DFT results

At the r2SCAN+D3(BJ) level, a freestanding sheet of SiSTe [No. 14] (2-layer slab) shows a cleavage energy E_cl of 0.23 J m-2.
According to rVV10, a sheet of Pt3SeS5 [Cm] (1 layer) has a cleavage energy E_cl of 0.48 J m-2.
According to LDA, a sheet of CrS2 [R3m] (4 layers) has a cleavage energy E_cl of 0.19 J m-2.
At the rVV10 level, a freestanding sheet of Sn3Ge2Se10 [No. 12] (2-layer slab) shows a cleavage energy E_cl of 0.41 J m-2.
At the r2SCAN+rVV10 level, a freestanding sheet of Sn2SSe [No. 26] (2-layer slab) shows a cleavage energy E_cl of 0.52 J m-2.
At the r2SCAN+D3(BJ) level, a freestanding sheet of TiSTe [No. 166] (2-layer slab) shows a cleavage energy E_cl of 0.43 J m-2.
According to rVV10, a freestanding sheet of Ta2Te3 [No. 12] (1-layer slab) has a cleavage energy E_cl of 0.44 J m-2.
According to r2SCAN+D3(BJ)-ATM, a sheet of Y2CBr2 [R-3m] (3 layers) has a cleavage energy E_cl of 0.21 J m-2.
According to rVV10, a freestanding sheet of UNI [No. 129] (1-layer slab) has a cleavage energy E_cl of 0.37 J m-2.
According to rVV10, a freestanding sheet of NiSe2 (nickel diselenide) [No. 164] (1-layer slab) has a cleavage energy E_cl of 0.66 J m-2.
At the rVV10 level, a sheet of Ca2MnBr6 [C2/m] (2 layers) shows a cleavage energy E_cl of 0.24 J m-2.
At the PET-OMat-S+D3(BJ) (machine-learned potential) level, a freestanding sheet of Sc2STe2 [No. 8] (2-layer slab) shows a cleavage energy E_cl of 0.42 J m-2.
At the rVV10 level, a sheet of Nb2AgF12 [P-1] (1 layer) shows a cleavage energy E_cl of 0.24 J m-2.
At the r2SCAN+rVV10 level, a freestanding sheet of BSe (boron monoselenide) [No. 166] (1-layer slab) shows a cleavage energy E_cl of 0.28 J m-2.
According to rVV10, a freestanding sheet of AgHS [No. 39] (4-layer slab) has a cleavage energy E_cl of 0.45 J m-2.
At the r2SCAN+D3(BJ) level, a sheet of V2Sn2S3Se5 [Cm] (1 layer) (remark: doubtful) shows a cleavage energy E_cl of 0.36 J m-2.
According to HSE06+D3, a freestanding sheet of LiScI4 [No. 12] (1-layer slab) has a cleavage energy E_cl of 0.13 J m-2.
According to r2SCAN+rVV10, a freestanding sheet of Ni5AsTe2 [No. 139] (3-layer slab) (remark: doubtful) has a cleavage energy E_cl of 0.45 J m-2.
At the r2SCAN+D3(BJ) level, a sheet of NbSn2PtS8 [P2/m] (1 layer) shows a cleavage energy E_cl of 0.33 J m-2.
At the rVV10 level, a freestanding sheet of Hf2ZrTiSe8 [No. 12] (2-layer slab) shows a cleavage energy E_cl of 0.45 J m-2.
According to r2SCAN+D3(BJ), a sheet of As [P-3m1] (4 layers) has a cleavage energy E_cl of 0.35 J m-2.
According to r2SCAN+D3(BJ), a freestanding sheet of TiSnSSe3 [No. 8] (1-layer slab) has a cleavage energy E_cl of 0.33 J m-2.
At the r2SCAN+rVV10 level, a freestanding sheet of TlNbOBr4 [No. 5] (1-layer slab) shows a cleavage energy E_cl of 0.25 J m-2.
According to r2SCAN+D3(BJ), a freestanding sheet of InSb3S2Te4 [No. 1] (2-layer slab) has a cleavage energy E_cl of 0.29 J m-2.